Q: What does PBEsol ΔSCF on r²SCAN+rVV10 geometries give for a C atom (bonded to H and 2 C; one of 5 alike) of intact adsorbed aniline on a-Al2O3 (7.2 OH/nm²) (coverage 0.90 × 10¹⁴ cm⁻²) (remark: one small patch, and a learned potential made the glass; the surface is metastable, as it has a lower form)?
A: The C 1s XPS binding energy referred to the vacuum level of the surface before adsorption and calibrated to a single measured peak is 290.20 eV.